Simulation summary

formula	space group	case	functional	remark	result	measured
CGaTi<sub>3</sub>	Cmmm	-	DFT-LDA	-	N(E) within ~0.4 eV of E<sub>F</sub> 0.702 states/eV per atom	-
At	Cmce	sheet, 4 layers	HSE12s	-	IP 6.1 eV	-
scheelite-type yttrium orthovanadate	-	(101) facet, 9.1 Å film	r²SCAN+rVV10	-	surface energy γ 1.3 J/m^2	-
AlAs<sub>7</sub>Ga<sub>5</sub>In	R3m	v<sub>Ga</sub><sup>×</sup> defect (site 2 of 5), 42-atom cell	AM05	doubtful	net spin magnetization integrated over the cell 1 Bohr magnetons	-
InPd<sub>14</sub>Zr	P4/mmm	v<sub>Pd</sub><sup>×</sup> defect (site 2 of 5), 32-atom cell, from the pure elements	DFT (r2SCAN)	-	formation energy E<sub>f</sub> 1.1 eV	-
Pt<sub>2</sub>RhRu<sub>5</sub>	P3m1	-	DFT (r2SCAN)	-	calculated energy band gap 0.0 eV	-
BaAg2GeSe2S2	Fmm2	-	DFT (r2SCAN)	doubtful: the cell and its end members may not have kept one structure	energy relative to the composition-weighted average of BaAg<sub>2</sub>GeS<sub>4</sub> and BaAg<sub>2</sub>GeSe<sub>4</sub> in their I-42m forms 7.086 meV/atom	-
B<sub>2</sub>CuO<sub>5</sub>Ra	C2	-	LMBJ	-	calculated energy separation between the highest filled and lowest empty states 3.468 eV	-
CaLa<sub>2</sub>Pt<sub>2</sub>	P4/mbm	(100) facet, 7.9 Å film	hybrid DFT (HSE06)	-	N(E) within ~0.2 eV of E<sub>F</sub> 0.697 states/eV per atom	-
HfNiPtZn	I-4m2	-	DFT (r2SCAN)	-	cell parameter a 3.984 angstrom; c-axis length 7.475 angstrom	-
La<sub>2</sub>N<sub>2</sub>Pt	I4/mmm	(110) facet, 10.5 Å film	HSE12+SOC	-	calculated direct band gap 0.497 eV	-
Cs<sub>2</sub>PbS<sub>4</sub>Zn<sub>2</sub>	C2/m	(010) facet, 8.1 Å film	SG4	-	IP 4.0 eV	-
MgYPt2	P4/mmm	(110) surface, 7.3 Å film	hybrid DFT (HSE06)	-	E<sub>vac</sub> − E<sub>F</sub> 3.8 eV	-
Cm3CdO4	Pm-3m	-	hybrid DFT (HSE06)	not the ground state; doubtful	calculated energy band gap 0.0 eV	-
Ge<sub>3</sub>RuSr	I4mm	(100) facet, 8.9 Å film	DFT (r2SCAN)	-	E<sub>vac</sub> − E<sub>F</sub> 3.7 eV	-
alpha-zirconium diiodide	-	-	DFT-LDA	doubtful: the gap is so narrow that the bands may be inverted	reciprocal of the direction-averaged inverse hole effective mass 0.692 m_e	-
Ba<sub>2</sub>FeO<sub>6</sub>Sr	I4/m	(100) facet, 8.8 Å film	DFT (r2SCAN)	-	net spin moment 0.4 μB/atom	-
2H-silver aluminum oxide	-	(10-10) facet, 10.0 Å film	DFT (PBEsol)	-	calculated energy band gap 1.2 eV	bulk AgAlO2 (β, cristobalite type): band gap 2.95 eV
C<sub>4</sub>TaV<sub>5</sub>	C2/m	-	DFT (PBEsol)	-	ΔH<sub>f</sub> -0.5 eV/atom	-
AuIn<sub>3</sub>Mg<sub>12</sub>	P4/mmm	v<sub>In</sub><sup>×</sup> defect (site 2 of 2), 32-atom cell, from the pure elements	DFT (PBEsol)	doubtful	formation energy E<sub>f</sub> 1.3 eV	-
ordered Ta<sub>0.5</sub>Nb<sub>0.5</sub>Mo	Cmm2	(010) facet, 11.4 Å film	DFT (r2SCAN)	-	average nearest-neighbor distance 2.718 angstrom; distance between the top and bottom atomic planes of the slab 9.274 angstrom; shortest interatomic distance d<sub>min</sub> 2.670 angstrom	-
Nb<sub>4</sub>RuV	P4/mmm	(101) facet, 9.0 Å film	BEEF-vdW	-	N(E) within ~0.2 eV of E<sub>F</sub> 0.962 states/eV per atom	-
AlHf<sub>3</sub>Ru<sub>4</sub>	Pmmm	-	WC	-	N(E) within ~0.4 eV of E<sub>F</sub> 0.354 states/eV per atom	-
In5Ga3Se8	Pm	S substituting for Se (site 8 of 8), 1 in 16	HSE06+D3(BJ)	doubtful: it includes the strain energy of another functional's geometry	substitution energy -0.3 eV	-
Al<sub>2</sub>Ca<sub>3</sub>Ga<sub>4</sub>	C2/m	C<sub>i</sub><sup>×</sup> defect, 27-atom cell, from the pure elements	PET-OMAD-S (machine-learned potential)	-	formation energy E<sub>f</sub> 1.6 eV	-
Ga<sub>2</sub>NiSc	Cmcm	(010) facet, 9.5 Å film	DFT (PBEsol)	-	N(E) within ~0.2 eV of E<sub>F</sub> 0.589 states/eV per atom	-
CoFeGaSi	F-43m	v<sub>Ga</sub><sup>×</sup> defect, 32-atom cell, from the pure elements	DFT-LDA	doubtful: it includes the strain energy of another functional's geometry	formation energy E<sub>f</sub> 1.0 eV	-
Ba3FeRuZnO9	P3m1	-	DFT (r2SCAN)	not the ground state	volume per atom 13 Å3/atom	-
half-Heusler AsCdNa	-	(110) facet, 9.2 Å film	hybrid DFT (HSE06)	-	calculated energy band gap 0.8 eV	-
B2 RuV	Pm-3m	Rh<sub>V</sub> defect, 1 in 16	r²SCAN+SOC	-	substitution energy -0.2 eV	-
Ag<sub>4</sub>Sr	I4/mmm	(100) facet, 6.4 Å film	v2-sregTM	-	E<sub>vac</sub> − E<sub>F</sub> 3.6 eV	-
P<sub>2</sub>RbS<sub>7</sub>V	C2	Sb<sub>S</sub> defect (site 2 of 4), 1 in 28	r²SCAN+D3(BJ)	-	net spin magnetization integrated over the cell 7 Bohr magnetons; maximum spin magnetic moment on a single atom 1.812 Bohr magnetons	-